Simulation summary

Q: What does r2SCAN+U give for trigonal Fe2 Mo1 O9 Sr3 (space group P3̄c1, trigonal) (temperature: 300) (remark: without scattering by spins)?
A: The maximum directional κL at room temperature from the r2SCAN+U phonon Boltzmann transport equation is 2.12 W/(m·K), the average κL at room temperature without isotope scattering (r2SCAN+U, phonon BTE) is 1.91 W/(m·K), the lattice thermal conductivity along the a axis at room temperature from the Boltzmann transport equation with r2SCAN+U is 1.78 W/(m·K), the b-axis lattice thermal conductivity κl at room temperature from Boltzmann transport theory at the r²SCAN+U level is 1.78 W/(m·K) and the c-axis lattice thermal conductivity at room temperature from the Boltzmann transport equation with r2SCAN+U is 2.12 W/(m·K).

Q: What does r²SCAN give for rhombohedral Al3 Sc4 Zn1(123̄8) (space group R3̄m, rhombohedral)?
A: The surface formation energy is 1.5 J/m².

Task: estimate the r²SCAN result for orthorhombic Ba2 Ge3 (space group Cmcm, orthorhombic).
Answer: net magnetic moment μ 0.0 Bohr magnetons per atom

Q: What does r²SCAN give for rhombohedral In1 P1 S1 Zn1(112̄0) (space group R3m, rhombohedral)?
A: The surface formation energy is 0.5 J/m².

Task: estimate the r2SCAN, with independent particles result for HfTi2N4 (space group Cmcm).
Answer: thin-film extinction coefficient (k) at λ = 193 nm 1.85 and refractive index n of the film at 193 nm 2.49

Q: What does AMSET without the carriers' screening of phonons (r2SCAN's bands fitted to HSE06's, with spin-orbit coupling) give for tetragonal Al1 Cu1 Hg2 Te4 (space group I4̄, tetragonal) (temperature: 900, bands: hse06, carriers: holes, doping: 19)?
A: The hole mobility at 900 K (AMSET) is 21 cm2/V·s, the AMSET hole mobility along the second-best axis at 900 K is 20 cm2/V·s, the ratio of POP to total scattering rate for holes in the pristine crystal at T = 900 K is 94 %, the polar optical phonon scattering rate of holes in the pure crystal at 900 K is 144.5 per ps, the μh (p = 10¹⁹ cm⁻³, 900 K, AMSET) is 20 cm2/V·s and the AMSET electrical conductivity at 900 K for a hole concentration of 10¹⁹ cm⁻³ is 32 S/cm.

Q: What does r²SCAN give for hexagonal Cd1 Se1(112̄2) (space group P6₃mc, hexagonal)?
A: The surface formation energy is 0.5 J/m².

Q: What does r2SCAN+rVV10 give for MgSnP2 (space group I-42d)?
A: The highest principal lattice thermal conductivity (LTC) at room temperature from an r2SCAN phonon BTE calculation is 20.36 W/(m·K).

Task: estimate the r²SCAN result for trigonal Cu2 Ga1 Y3(0001) (space group P3̄m1, trigonal).
Answer: surface formation energy 1.2 J/m²

Q: What does r2SCAN+rVV10 give for tetragonal Be1 Hg1 S2 (space group I4̄2d, tetragonal)?
A: The ρ is 5.99 g/cc, the ΔE vs. competing phases is 41 meV atom⁻¹ and the cohesive energy Ec is 3.39 eV atom⁻¹.

Q: What does r2SCAN+rVV10 give for triclinic Bi4 O7 (space group P1̄, triclinic)?
A: The lattice contribution to the thermal conductivity along a at room temperature (Boltzmann transport, r2SCAN functional) is 1.31 W/(m·K), the component of the lattice thermal conductivity tensor along b at room temperature (DFT-r2SCAN, BTE) is 1.07 W/(m·K), the κL,c(300 K) from DFT (r2SCAN) + phonon BTE is 1.65 W/(m·K), the Λ50 at room temperature (phonon BTE, r2SCAN) is 11.9 nm, the isotopically pure average lattice thermal conductivity at room temperature (r2SCAN, BTE) is 1.34 W/(m·K) and the Γ_4ph/Γ_total of heat-carrying phonons at room temperature (r2SCAN, BTE) is 19.3 %.

Q: What does r2SCAN+rVV10 give for scheelite-type SrMoO4 (space group I41/a)?
A: The ρ is 4.76 g/cc, the ΔE vs. competing phases is -245 meV atom⁻¹ and the cohesive energy Ec is 6.01 eV atom⁻¹.
In the lab, SrMoO4 (I41/a) shows a density of 4.701 g/cm³ (tetragonal, 298 K).

Q: What does HSE06 give for tetragonal Al1 Ca2 Fe1 O3 P1 (space group P4/nmm, tetragonal)?
A: The cutoff MFP giving half of the total lattice thermal conductivity at room temperature by the BTE with the HSE06 hybrid functional is 23.6 nm and the four-phonon scattering fraction for heat-carrying phonons at room temperature (BTE, HSE06) is 10.9 %.

Q: What does r²SCAN give for La5Ge5Si2 (space group Cmcm)?
A: The enthalpy of formation is -0.8 eV atom⁻¹.

Q: What does r²SCAN give for KP5 (space group Pnma)?
A: The net magnetic moment μ is 0.0 Bohr magnetons per atom.

Q: What does AMSET without the carriers' screening of phonons (r2SCAN's bands fitted to HSE06's, with spin-orbit coupling) give for orthorhombic Cd3 Mg2 S4 Te1 (space group Cmc2₁, orthorhombic) (temperature: 900, bands: hse06, carriers: electrons, doping: 19)?
A: The AMSET electron drift mobility at T = 900 K is 36 cm2/V·s, the electron drift mobility along the second-best axis at T = 900 K from AMSET is 35 cm2/V·s, the ratio of POP to total scattering rate for electrons in the pristine crystal at T = 900 K is 96 %, the Fröhlich scattering rate for electrons in the pristine material at 900 K is 202.5 per ps, the AMSET-calculated mobility at 900 K for an electron concentration of 10¹⁹ cm⁻³ is 32 cm2/V·s and the AMSET n-type conductivity at 900 K for n = 10¹⁹ cm⁻³ is 51 S/cm.